Computed values

Q: What does r²SCAN ΔSCF give for a substitutional Hf impurity at the In site neighboring a native O interstitial (Hf_In–O_i) in monoclinic Ga1 In1 O4 Zn1 (space group P2/m, monoclinic) (Ga and Zn ordered in rows, charge +1, on the In site with 6 O at 2.17 to 2.23 Å and the O site with 1 Ga at 1.94 Å and 3 In at 2.21 to 2.23 Å, atom: O with 1 O at 1.46 Å, 1 Ga at 1.98 Å and 1 Hf at 2.19 Å, part of the defect) (remark: such values missed their lab check)?
A: The O 1s core-level shift with respect to the site-averaged pristine bulk value is 2.03 eV, the O 1s initial-state CLS vs. site-averaged O in the defect-free host is 1.69 eV and the ΔEB(O 1s) due to final-state effects (vs. site-averaged O in the pristine host) is 0.34 eV.